DFT results

With r²SCAN, we obtain for Pd₄AgAu in Cmmm an average QTAIM charge of Pd of -0.01 e, an average QTAIM charge of Ag of 0.23 e and an average QTAIM charge of Au of -0.19 e. With r²SCAN, we obtain for Ca₄ScPd₅ in P4/mmm an average QTAIM charge of Ca of 1.33 e, an average QTAIM charge of Sc of 1.61 e and an average QTAIM charge of Pd of -1.38 e. With r²SCAN, we obtain for FeNi₂Rh₅ in I4/mmm an average QTAIM charge of Fe of 0.78 e, an average QTAIM charge of Ni of 0.19 e and an average QTAIM charge of Rh of -0.23 e. Calculations on Ba₃YFe₂O₉ in P3̄m1 with r2SCAN+U yield an average QTAIM charge of Ba of 1.58 e, an average QTAIM charge of Y of 2.17 e, an average QTAIM charge of Fe of 1.95 e and an average QTAIM charge of O of -1.20 e. With r²SCAN, we obtain for CaB₂S₃O₁₃ in P2₁/m an average QTAIM charge of Ca of 1.73 e, an average QTAIM charge of B of 2.45 e, an average QTAIM charge of S of 4.10 e and an average QTAIM charge of O of -1.46 e. Calculations on ordered Cs₀.₇₅Na₀.₂₅Si in Cmcm with r²SCAN yield an average QTAIM charge of Cs of 0.71 e, an average QTAIM charge of Na of 0.80 e and an average QTAIM charge of Si of -0.74 e. With r²SCAN, we obtain for NiPdAl in P4/nmm an average QTAIM charge of Ni of -0.86 e, an average QTAIM charge of Pd of -1.06 e and an average QTAIM charge of Al of 1.92 e. With r2SCAN+rVV10, we obtain for K₂SnS₂ in P2₁/c an average QTAIM charge of K of 0.80 e, an average QTAIM charge of Sn of 0.83 e and an average QTAIM charge of S of -1.22 e. With r2SCAN+rVV10, we obtain for AuSnS₂ in R3̄m an average QTAIM charge of Au of 0.16 e, an average QTAIM charge of Sn of 1.35 e and an average QTAIM charge of S of -0.75 e. Calculations on Sr₂TiIrO₆ in Fm3̄m with r²SCAN yield an average QTAIM charge of Sr of 1.64 e, an average QTAIM charge of Ti of 2.29 e, an average QTAIM charge of Ir of 1.82 e and an average QTAIM charge of O of -1.23 e. With r²SCAN, we obtain for CaSbO₂Cl in Cmcm an average QTAIM charge of Ca of 1.63 e, an average QTAIM charge of Sb of 1.90 e, an average QTAIM charge of O of -1.35 e and an average QTAIM charge of Cl of -0.83 e. Calculations on Zr₃Rh₂PtZn₃ in P6̄2m with r²SCAN yield an average QTAIM charge of Zr of 1.64 e, an average QTAIM charge of Rh of -1.67 e, an average QTAIM charge of Pt of -1.45 e and an average QTAIM charge of Zn of -0.04 e. With r²SCAN, we obtain for Li3Hg in Fm-3m an average QTAIM charge of Li of 0.85 e and an average QTAIM charge of Hg of -2.54 e. Calculations on Fe₂Al₉ in P2₁/c with r²SCAN yield an average QTAIM charge of Fe of -5.34 e and an average QTAIM charge of Al of 1.19 e. With r²SCAN, we obtain for Rb₂MoAs₂O₉ in P1̄ an average QTAIM charge of Rb of 0.91 e, an average QTAIM charge of Mo of 2.84 e, an average QTAIM charge of As of 2.80 e and an average QTAIM charge of O of -1.14 e. With r2SCAN+rVV10, we obtain for Rb₃P₂Cl₉ in P3̄m1 an average QTAIM charge of Rb of 0.88 e, an average QTAIM charge of P of 1.26 e and an average QTAIM charge of Cl of -0.57 e. Calculations on V₆CrAl in Amm2 with r²SCAN yield an average QTAIM charge of V of 0.14 e, an average QTAIM charge of Cr of -0.56 e and an average QTAIM charge of Al of -0.28 e. Calculations on Sc5Ga2Bi in I4/mcm with r²SCAN yield an average QTAIM charge of Sc of 1.30 e, an average QTAIM charge of Ga of -2.07 e and an average QTAIM charge of Bi of -2.13 e. With r2SCAN+U, we obtain for Ba₂Be₂UO₆ in R3̄m an average QTAIM charge of Ba of 1.58 e, an average QTAIM charge of Be of 1.74 e, an average QTAIM charge of U of 2.56 e and an average QTAIM charge of O of -1.53 e. With r²SCAN, we obtain for Sc6Rh2Sn in Immm an average QTAIM charge of Sc of 1.22 e, an average QTAIM charge of Rh of -2.54 e and an average QTAIM charge of Sn of -2.25 e. Calculations on NiRuPt₁₄ in Amm2 with r²SCAN yield an average QTAIM charge of Ni of 0.54 e, an average QTAIM charge of Ru of 0.52 e and an average QTAIM charge of Pt of -0.08 e. With r²SCAN, we obtain for RbAgBiF5 in C2/c an average QTAIM charge of Rb of 0.92 e, an average QTAIM charge of Ag of 0.76 e, an average QTAIM charge of Bi of 2.24 e and an average QTAIM charge of F of -0.78 e. Calculations on Mg₃NbPd₁₂ in P4/mmm with r²SCAN yield an average QTAIM charge of Mg of 1.61 e, an average QTAIM charge of Nb of 1.55 e and an average QTAIM charge of Pd of -0.53 e. With r²SCAN, we obtain for TaRu2 in Cmmm an average QTAIM charge of Ta of 1.29 e and an average QTAIM charge of Ru of -0.65 e.